{"formula": "Ba2 F1 O3 Sc1", "sg": "I4mm, #107", "case": "Cr_Sc", "xc": "HSE06", "triple donor level (3+/2+) above Ev [eV]": 0.17, "triple donor level (3+/2+) below Ec [eV]": 4.87, "double donor level (2+/+) above Ev [eV]": 1.04, "double donor level (2+/+) below Ec [eV]": 4.00, "donor level (+/0) above Ev [eV]": 1.75, "donor level (+/0) below Ec [eV]": 3.29}
{"formula": "Ba3AlF9", "sg": "Pnma", "case": "Si on Al's site", "xc": "HSE06", "transition level (+/−) above Ev [eV]": 7.03, "transition level (+/−) below Ec [eV]": 1.92, "transition level (−/3−) above Ev [eV]": 7.32, "transition level (−/3−) below Ec [eV]": 1.62}
{"formula": "GaGeO3", "sg": "P-31m", "case": "O vacancy", "xc": "r2SCAN with HSE06 band edges", "double donor level (2+/+) above Ev [eV]": 1.40, "double donor level (2+/+) below Ec [eV]": 2.53, "donor level (+/0) above Ev [eV]": 1.64, "donor level (+/0) below Ec [eV]": 2.29}
{"formula": "alpha-Al2O3", "case": "Si_Al", "xc": "PBE0", "remark": "some electrons of Si_Al(-2) may be the host's own", "double acceptor level (−/2−) above Ev [eV]": 8.12}